Computed values

With r2SCAN ΔSCF on r2SCAN+rVV10 geometries, we obtain for a C atom (in C4H12N2Si; bonded to 3 H and N; one of 4 alike) of the adsorbed product of the step O-SiH(NMe2)2* + H → O-Si(NMe2)2* + H2 (earlier: SiH(NMe2)3 binds at O-H and loses NMe2 as HNMe2) on (101) face of alpha-cristobalite SiO$_2$ carrying 4.9 hydroxyls per square nanometre as single silanols (adsorbate coverage of 0.61 per nm²) (remark: not checked against measurements; the product may have lower forms) a C 1s BE shift relative to C coordinated to 3 H and one N in tris(dimethylamino)silane (TDMAS) vapor of 0.00 eV, an initial-state term of the carbon 1s core-level shift (CLS), taking carbon bonded to 3 H and N in an isolated SiH[N(CH₃)₂]₃ molecule as zero of 0.68 eV and a final-state (screening) part of the C 1s shift (relative to C bonded to 3 H and N in gaseous SiH(NMe2)3) of -0.68 eV.